First-principles data

r²SCAN predicts that In (R-3m, rhombohedral) has a N(E) within ~0.4 eV of EF of 0.430 states/eV per atom.

AM05 predicts that Zn substituting for Pd (9-fold site) in YPdAl (P31m) (1 in 9) has a N(E) within ~0.4 eV of EF of 0.664 states/eV per atom.

LDA gives CoNi4Al3Si2 (Amm2, orthorhombic) a N(E) within ~0.4 eV of EF of 0.427 states/eV per atom and a maximum local spin moment of 0.000 μB.

optB88-vdW gives N substituting for Se (next to 3 Nb) in WNbS2Se2 (P3m1) (1 in 8) a N(E) within ~0.4 eV of EF of 0.376 states/eV per atom.